Computed values

- PbMgF6 (R-3): DFT (r2SCAN) net spin moment 0.00 μB/atom
- wurtz-stannite Cu2MgSiS4: DFT (r2SCAN) net spin moment 0.00 μB/atom
- MgFe3Ge2O8 (R-3m, #166): r2SCAN+U net spin moment 0.00 μB/atom
- Na3TeF (Pm-3m, #221): r2SCAN+rVV10 net spin moment 0.00 μB/atom
- Ca3Sb2Br6 (R-3m): vdW-DF3-opt2 net spin moment 0.00 μB/atom
- V15IrB16 (Pmm2): DFT (r2SCAN) net spin moment 0.00 μB/atom
- TiSnMoO7 (P21/m): r2SCAN+rVV10 net spin moment 0.00 μB/atom
- Ta4Pt5Ge5 (I-4): DFT (r2SCAN) net spin moment 0.00 μB/atom
- ReAu11Bi6Sb12Te6 (P-3): DFT (r2SCAN) net spin moment 0.00 μB/atom
- CrO3 (Ama2, #40): r2SCAN+rVV10 net spin moment 0.00 μB/atom
- CaBiNiSbO6 (Pc): hybrid DFT (HSE06) net spin moment 0.00 μB/atom
- Zr12Ni13Si11 (Pm, #6): DFT (r2SCAN) net spin moment 0.00 μB/atom